DFT results

Q: What does HSE06 give for the monoclinic CuP4 (0 1 0) surface (P21/c, No. 14) (film thickness 9.7 Å)?
A: The calculated E_g is 0.00 eV.

Task: estimate the HSE06 result for a (100) thin film of LaIrSn3 (thickness: approx. 10 Å, indexing: ordered cell, substitution: Al for outermost Sn).
Answer: calculated E_g 0.00 eV

Q: What does HSE06 give for the hexagonal Mg2RhAl3 (10-10) surface (P63/mmc, No. 194) (film thickness 9.1 Å)?
A: The calculated E_g is 0.00 eV.

Q: What does PBEsol+DMFT give for the orthorhombic HfCrP (0 0 1) surface (Pnma, No. 62) (film thickness 3.7 Å)?
A: The calculated E_g is 0.00 eV.

Task: estimate the PBEsol result for a (010) thin film of Pb3Sn2Se5 (~9 Å thick ({100} of the parent cubic lattice)).
Answer: calculated E_g 0.46 eV

Task: estimate the EV93 result for the monoclinic AgCdInS3 (0 1 0) surface (Cm, No. 8) (film thickness 6.1 Å).
Answer: calculated E_g 1.52 eV

Task: estimate the HSE06 result for tetragonal TiV3N (P4/mmm, No. 123).
Answer: calculated E_g 0.00 eV

Task: estimate the HSEsol result for a (10-10) thin film of CaSn2 (approximately 12 Å thick, with Ga on the outermost Sn sites).
Answer: calculated E_g 0.00 eV

Task: estimate the r2SCAN result for cubic PbTe2 (Pa-3, No. 205).
Answer: calculated E_g 0.46 eV

Q: What does HSE06 give for the orthorhombic Mn6Co5Pt (0 0 1) surface (Immm, No. 71) (film thickness 18.2 Å)?
A: The calculated E_g is 0.00 eV.

Task: estimate the optB88-vdW result for orthorhombic AuAsTe (Pca21, No. 29).
Answer: calculated E_g 0.32 eV

Q: What does PBEsol give for tetragonal Pt2NiCu3 (I41/amd, No. 141)?
A: The calculated E_g is 0.00 eV.

Q: What does HSE06 give for monoclinic SrPb2O2Cl2 (C2/m, No. 12)?
A: The calculated E_g is 3.38 eV.

Task: estimate the rev-vdW-DF2 result for Ta8Se3S (I4mm).
Answer: calculated E_g 0.00 eV

Task: estimate the HSE06 result for orthorhombic SrMg2O3 (Immm, No. 71).
Answer: calculated E_g 4.99 eV

Q: What does PBEsol give for cubic VCrMnGe (F-43m, No. 216) (remark: doubtful)?
A: The calculated E_g is 0.00 eV.